Within DFT-r2SCAN, Al4PAs3 in P3m1 (at the lattice parameters of Ga4PAs3) is found to have a mean distance to the closest neighbouring atom of 2.418 Å and an average of the 4 shortest interatomic distances from the Al site of 2.431 Å.

Within DFT-PBEsol, TiFeTe in F-43m is found to have a low-frequency dielectric constant of 36.9.

Within DFT-HSE06, Fe2O5 in C2/m (at the lattice parameters of Ru2O5) is found to have a calculated band gap E_g of 0.00 eV.

Within PET-OMat-S (machine-learned potential), MoNi3 in Pmmm is found to have a heat of formation of -0.02 eV atom⁻¹.

W3TiN4 in Pm was studied in DFT-r2SCAN, where its average of the 4 shortest interatomic distances from the Ti site equals 2.028 Å.

Within optB88-vdW, SrAuSF in P4/nmm is found to have a calculated band gap E_g of 0.44 eV.

Within DFT-r2SCAN, SnCSi in Imm2 (+2.4% biaxial strain in (001), no Poisson relaxation) (remark: without LO-TO splitting) is found to have a maximum zone-center phonon frequency (no LO-TO splitting) of 573 cm-1.

Within PET-OMat-S (machine-learned potential), Nb8Ag in I4/mmm (-0.5% biaxial strain in the (001) plane) is found to have a volume per atom of 18.2 Å³ per atom.

Within PBEsol+DMFT, MnFe2Si3 in Cmmm is found to have a highest long-lived on-site d-electron moment in the paramagnetic (PM) phase of 1.505 μB and a largest instantaneous d-shell moment m_inst of 2.306 μB.

Within DFT (LDA), Cs6AgAu3I2 in I4mm (remark: doubtful: it includes the strain energy of another functional's geometry) is found to have a heat of formation of -0.64 eV atom⁻¹.

Rh2Ni4AlGe5 in I4/mmm was studied in optB88-vdW, where its density of states within about 0.4 eV of the Fermi energy equals 0.564 states/eV per atom.

Within EAM (force field), WPdPt in Cmcm (+2.4% (100) biaxial strain) is found to have a volume per atom of 16.6 Å³ per atom.

zinc-blende InP in F-43m (-2% biaxial strain in the (110) plane) was studied in DFT (LDA), where its wavenumber of the lowest-lying optical phonon at the Brillouin zone centre (negative if imaginary) equals 314.7 cm-1.

Cd4SSe2Te in P4/mmm was studied in SevenNet-l3i5 (machine-learned potential) (remark: without LO-TO splitting), where its maximum zone-center phonon frequency (no LO-TO splitting) equals 242 cm-1.

Ag4Si in Cmmm was studied in DFT-PBEsol, where its wavenumber of the lowest-lying optical phonon at the Brillouin zone centre (negative if imaginary) equals 77.04 cm-1, its λ equals 0.412 and its electron mean free path at 300 K equals 11.13 nm.

Within DFT-r2SCAN, PdAuIn2 in P-3m1 (-1.5% (0001) biaxial strain) is found to have a length of lattice vector a of 4.167 Å, a c of 5.561 Å, a mass density of 10.59 g/cm³, a mean distance to the closest neighbouring atom of 2.748 Å, a shortest bond length from In to its first coordination sphere of 2.738 Å and a longest In–neighbour distance in the first coordination sphere of 2.821 Å.